Calculated properties

TiIr2Ga (space group I4/mmm), (100) surface, 6.1 Å film by DFT-r2SCAN → ⟨dNN⟩ 2.567 angstrom, slab thickness between the outermost nuclei 4.843 angstrom, smallest interatomic separation 2.503 angstrom
MoSi₂O₆(0 0 1) slab (space group C2/c), 9.7 Å thin film by DFT-HSE06 → ⟨dNN⟩ 1.636 angstrom, slab thickness between the outermost nuclei 10.14 angstrom, smallest interatomic separation 1.514 angstrom
RhIn₂(1 0 1) slab (space group I4/mcm), 8.6 Å thin film by DFT-PBEsol (remark: doubtful: the cells may differ in a second way, such as a distortion that only some of them made, so their differences needn't come from the stated change) → ⟨dNN⟩ 2.653 angstrom, slab thickness between the outermost nuclei 7.104 angstrom, smallest interatomic separation 2.621 angstrom
Bi₂AsS₂(0 1 0) slab (space group C2/m), 4.0 Å thin film by DFT-HSE06 → ⟨dNN⟩ 2.525 angstrom, slab thickness between the outermost nuclei 2.448 angstrom, smallest interatomic separation 2.471 angstrom
Rb₃Bi, film with its surfaces parallel to the (110) planes, thickness ~10 Å, K replacing the outermost Rb atoms by DFT-PBEsol → ⟨dNN⟩ 3.700 angstrom, out-of-plane distance between the outermost atoms 6.828 angstrom, substituent–host NN distance in the slab 3.679 angstrom
Cs₂PtF₆(11-20) slab (space group P-3m1), 9.3 Å thin film by DFT-HSE06 → ⟨dNN⟩ 2.172 angstrom, slab thickness between the outermost nuclei 8.874 angstrom, smallest interatomic separation 1.919 angstrom
rock-salt ScSe(1 1 0) slab (space group Fm-3m), 3.8 Å thin film by DFT-r2SCAN → ⟨dNN⟩ 2.579 angstrom, slab thickness between the outermost nuclei 2.432 angstrom, smallest interatomic separation 2.579 angstrom
LaZrPd₂Sb₂, film with its surfaces parallel to the (11-20) planes, ~9 Å thick, indexed on the ordered crystal's axes, outermost La replaced by Gd by DFT-PBEsol → ⟨dNN⟩ 2.742 angstrom, out-of-plane distance between the outermost atoms 7.338 angstrom, substituent–host NN distance in the slab 3.045 angstrom
V₄Rh₅, film with its surfaces parallel to the (100) planes, roughly 8 Å in thickness, a {110} face of the cubic parent, outermost rhodium substituted with cobalt by DFT-PBEsol → ⟨dNN⟩ 2.382 angstrom, out-of-plane distance between the outermost atoms 6.416 angstrom, substituent–host NN distance in the slab 2.229 angstrom
Ba₆NiCu(11-20) slab (space group P-31c), 7.6 Å thin film by DFT-r2SCAN → ⟨dNN⟩ 3.019 angstrom, slab thickness between the outermost nuclei 6.970 angstrom, smallest interatomic separation 2.773 angstrom
RuCuAl4, (100) film, about 12 Å thick, with Ga for the outermost Al by DFT-PBEsol → ⟨dNN⟩ 2.496 angstrom, out-of-plane distance between the outermost atoms 10.28 angstrom, substituent–host NN distance in the slab 2.462 angstrom
TiSn2TaS8 (space group P2/m), sheet, 2 layers by r²SCAN+D3(BJ) → ⟨dNN⟩ 2.469 angstrom, out-of-plane distance between the outermost atoms 8.790 angstrom, mean interlayer spacing ⟨d⟩ 5.833 angstrom
PuMn₂Si₂(1 0 0) slab (space group I4/mmm), 7.6 Å thin film by DFT-PBEsol → ⟨dNN⟩ 2.441 angstrom, slab thickness between the outermost nuclei 5.760 angstrom, smallest interatomic separation 2.296 angstrom
Sr₂IrGa₂(0 1 0) slab (space group C2/m), 4.3 Å thin film by DFT-PBEsol → ⟨dNN⟩ 2.650 angstrom, slab thickness between the outermost nuclei 4.023 angstrom, smallest interatomic separation 2.407 angstrom
La2NiZnO6 (space group R-3), (11-20) surface, 5.5 Å film by DFT-r2SCAN → ⟨dNN⟩ 1.959 angstrom, slab thickness between the outermost nuclei 4.716 angstrom, smallest interatomic separation 1.819 angstrom
CrRu₂(0 1 0) slab (space group Pnma), 8.0 Å thin film by DFT-PBEsol → ⟨dNN⟩ 2.387 angstrom, slab thickness between the outermost nuclei 6.058 angstrom, smallest interatomic separation 2.335 angstrom